SrCaZr2O6 (Pmn21) by DD-r²SCANH → median energy of optical transitions 11.05 eV
orthorhombic SrCo2Ga5 (Immm, orthorhombic), (100)-oriented surface, t_film = 7.9 Å by r²SCAN → E_vac − EF 4.22 eV
orthorhombic sodium nickel oxide (NaNiO2) (Pmmn, orthorhombic), (100)-oriented surface, t_film = 7.0 Å by PBEsol → density of states N(E) averaged over approximately EF ± 0.2 eV 0.660 states/eV per atom, spin polarization near the Fermi level -55.22 %, maximum atom-resolved spin moment 1.385 Bohr magnetons
orthorhombic Al6P5As (C222, orthorhombic), point defect Zn_Al (next to 1 As and 3 P), 1 of 24 replaced by r²SCAN → lattice parameter a 5.516 Å, unit cell dimension b 16.52 Å, c 5.506 Å, average distance from the impurity site to the 4 nearest atoms 2.389 Å, relative variation of the volume per atom -0.086 %
orthorhombic Ta2Nb6Co (Immm, orthorhombic) by PET-OMat-S (machine-learned potential) → energy of mixing ΔE_mix (reference states: Ta8Co and Nb8Co, both in space group I4/mmm) 9.328 meV per atom
LiTiSi2O6 (C2/c), (110) surface, 12.6 Å film by r²SCAN+D3(BJ) → magnetic moment per atom 0.10 μ_B/atom
orthorhombic RbTlAu2I4 (I222, orthorhombic), (010)-oriented surface, t_film = 8.5 Å by r²SCAN → calculated smallest direct gap 2.948 eV
Ca4MgSn3 (C2/c), neutral Ca-on-Sn antisite (next to 8 Ca and 2 Sn), 32-atom cell by PBEsol (remark: doubtful) → density of states N(E) averaged over approximately EF ± 0.4 eV 0.304 states/eV per atom
KRbCd2F6 (Fm-3m) by AM05 → conduction-band effective mass 0.44 mₑ
infinite-layer SrCuO2 (P4/mmm), Se substituting for Cu, 1 in 8 by HSE06 → density of states N(E) averaged over approximately EF ± 0.4 eV 0.170 states/eV per atom
monoclinic Mg4CuGa (C2/c, monoclinic) by HSE06 → calculated E_gap 0.00 eV
tetragonal LaPdSi (I41md, tetragonal) by vdW-DF2 → calculated E_gap 0.00 eV
hexagonal Zn4Al3 (P63/m, hexagonal), neutral point defect V_Zn (next to 3 Al and 9 Zn), 28-atom host supercell, Al-rich regime by r²SCAN (remark: doubtful) → defect formation enthalpy ΔHf 0.15 eV
tetragonal FePt3Ni12 (I4/mmm, tetragonal), neutral point defect V_Ni (next to 2 Fe, 8 Ni and 2 Pt), 32-site supercell, all Δμ = 0 relative to the elemental phases by r²SCAN → defect formation enthalpy ΔHf 1.47 eV
monoclinic Cu11Sb3 (Pm, monoclinic), neutral point defect V_Cu (site 4 of 11), cell size N_atoms = 28 by r²SCAN+SOC → density of states N(E) averaged over approximately EF ± 0.4 eV 0.259 states/eV per atom
CaRuO3 (Cmcm), In substituting for Ru, 1 in 6 by vdW-DF2 → density of states N(E) averaged over approximately EF ± 0.4 eV 0.785 states/eV per atom
monoclinic Rh2ZnB (P21/m, monoclinic), neutral point defect V_Zn, cell size N_atoms = 32 by r²SCAN+SOC → density of states N(E) averaged over approximately EF ± 0.4 eV 0.410 states/eV per atom
KHS (Pmc21), (110) surface, 4.1 Å film by PBEsol → E_vac − E_CBM 1.29 eV
monoclinic TiMo3Te8 (Cm, monoclinic), neutral point defect Ti_Mo (site 2 of 2), 24-site supercell, all Δμ = 0 relative to the elemental phases by MACE-MPA-0 (machine-learned potential) (remark: doubtful: it includes the strain energy of another functional's geometry) → defect formation enthalpy ΔHf -1.12 eV
ZnInPSe (R3m) by M06-HF → calculated E_gap 6.45 eV
LuScS2Br2, Se substituting for Br (next to 2 Lu) in a sheet, 1 in 12 by SevenNet-0 (machine-learned potential) → substitutional energy 1.86 eV
monoclinic Cs2CaCd2S4 (C2/m, monoclinic), (010)-oriented surface, t_film = 8.4 Å by HSE06 → γ_surf 0.48 J m⁻²
tetragonal InAl8 (I4/mmm, tetragonal), (001)-oriented surface, t_film = 8.0 Å by r²SCAN+SOC (remark: doubtful) → density of states N(E) averaged over approximately EF ± 0.2 eV 0.460 states/eV per atom
hexagonal Ni12CrGe5 (P-62m, hexagonal), pair in the far arrangement by PBEsol+DMFT → largest persistent d-electron local moment in the paramagnet 3.673 Bohr magnetons, highest instantaneous on-site magnetic moment of the d electrons 3.883 Bohr magnetons
monoclinic Mo5Ag (C2/m, monoclinic) by EAM (force field) → arithmetic mean of the Voigt and Reuss shear moduli 100.0 GPa, polycrystalline Young's modulus (Hill) 256.1 GPa, Poisson's ratio from the Hill-averaged bulk and shear moduli 0.281, isotropic aggregate VP 5.706 km s⁻¹, aggregate shear-wave velocity VS 3.151 km s⁻¹, θD from the mean sound velocity 413.6 K
HfRh6Ge3P (P-6m2), neutral Hf-on-Ge antisite, 33-atom cell, from the pure elements by PBEsol → defect formation enthalpy ΔHf 0.84 eV
hexagonal Sc2Ru12P7 (P-6, hexagonal), point defect Cl_P (7-fold site), 1 of 14 replaced by r²SCAN → substitutional energy 3.89 eV
lithium bromide (LiBr), (11-20) film, thickness of about 8 Å, with substitution of the outermost Br by I by MS2 → E_vac − E_CBM 1.73 eV
Fe2Al, (0001) film, slab thickness ca. 10 Å, Miller indices {111} in the underlying cubic lattice, Mn substitution at the outermost Fe positions by PBEsol → E_vac − EF 3.56 eV
Hf2ZrTiSe8, point defect Cl_Se (site 2 of 4) in a sheet, 1 of 16 replaced by SevenNet-l3i5 (machine-learned potential) → substitutional energy -0.91 eV
tetragonal Ni9Zn2Sb (P4/mmm, tetragonal), neutral point defect V_Zn, cell size N_atoms = 48 by r²SCAN → average outward relaxation of the first-neighbor shell around the defect -0.051 Å, max. displacement of host atoms 0.075 Å
trigonal Rh7Ni2 (P-31m, trigonal), point defect Pt_Ni, 1 of 6 replaced by TM (remark: doubtful) → cell spin magnetic moment 7.437 Bohr magnetons